N2H11SO8P [P2_1] was studied in r2SCAN+rVV10, where its ρ_calc equals 1.89 g/cm^3, its E_hull (compound itself excluded from the hull) equals 8 meV atom⁻¹ and its crystal binding energy relative to isolated atoms equals 3.98 eV atom⁻¹. Ir8Ni3 [C2/m] was studied in r²SCAN (remark: the magnetic order is undecided), where its maximum local magnetic moment equals 0.64 μB, its μ0M equals 0.22 T, its magnitude of the spin polarisation of the Fermi-level density of states equals 16 % and its min(E_non-FM) − EFM equals 3 meV per magnetic atom. Ni2Hf2Mg3 [Cmmm] was studied in r²SCAN, where its rigidity modulus equals 43 GPa and its Young's modulus E equals 107 GPa. rock-salt BiY [Fm-3m] was studied in r2SCAN+rVV10, where its B0 equals 60 GPa. Within r²SCAN, the (311) face of NbYSrBaO6 [F-43m] (remark: perhaps lowered by a distortion) is found to have a surface energy per unit area of 1.22 J/m^2. Sr2TeCl2 [P-3m1] was studied in diffusion Monte Carlo on cohesion (with LDA's fixed nodes), where its DMC atomization energy per atom equals 4.23 eV atom⁻¹. Within r²SCAN, orthorhombic FeB4 (remark: the magnetic order is undecided) is found to have a magnetization M of 0.04 μB/atom. FeZnLuO4 [C2/m] was studied in HSE, where its calculated bandgap equals 3.47 eV. TaZrN3 [Ibca] was studied in r²SCAN, where its B0 equals 250 GPa. Within r2SCAN+U, Ni3LiO4 [C2/m] is found to have a B0 of 179 GPa. Within HSE, Ga3CuP2Se2 [P-4m2] is found to have a calculated smallest direct gap of 1.57 eV. Within r²SCAN, NiScH3 [Cmcm] (remark: the magnetic order is undecided) is found to have a magnetization M of 0.14 μB/atom.